Calculated properties

We ran r2SCAN meta-GGA on AgAsLa (space group P6₃/mmc) and found that its number of 4s electrons per arsenic atom in filled states is 1.6, its normalized first moment of the occupied As 4s projected density of states about EF is -11.72 eV, its number of 4p electrons per arsenic atom in filled states is 3.9 and its normalized first moment of the occupied As 4p projected density of states about EF is -3.38 eV.

We ran r2SCAN meta-GGA on the 189Os Mössbauer spectrum of Na3Cd3OsO8 (space group R-3m) and found that its δ(Os) relative to the ¹⁸⁹Ir source is -1.70 mm/s.

When Ba2PdZn3 (space group Fmmm) is calculated with r2SCAN meta-GGA, the formation energy per atom is -0.4 eV atom⁻¹.

When B₄CaIr₆Y (space group Pmmm) is calculated with r2SCAN meta-GGA, the EFG Vzz (Ca) is 4.41 ×10²¹ V/m², the EFG asymmetry parameter η at the Ca site is 0.10, the magnitude of the Ca quadrupole coupling constant is 4.35 MHz, the highest ν_NQR(Ca) is 0.931 MHz, the EFG Vzz (Y) is 10.7 ×10²¹ V/m² and the EFG asymmetry parameter η at the Y site is 0.11.

When Ba2Rh2Ir3B4 (space group Fmmm) is calculated with r2SCAN meta-GGA, the volume is 15 Å³ per atom.

We ran r2SCAN meta-GGA on Ag₃Ga₈Mg₂ (space group C2/m) and found that its g(EF) is 0.32 per eV per atom.

We ran r²SCAN shifted to the HSE06 gap + spin-orbit coupling on LiAlPo2 (space group I-42d) and found that its computed E_onset − Eg is 0.12 eV, its direct-transition absorption onset at α = 10 × 10⁴ cm⁻¹ is 2.30 eV, its direct absorption coefficient at 589 nm is 5.6 per μm and its ideal PCE at 0.5 μm absorber thickness (direct transitions only) is 29.2 %.

We ran r2SCAN meta-GGA on Na2CuSi4O10 (space group P-1) and found that its effective mass of holes at 2° to the a-axis is 16 m_e and its effective hole mass along a direction tilted 8° from the c axis is 49 m_e.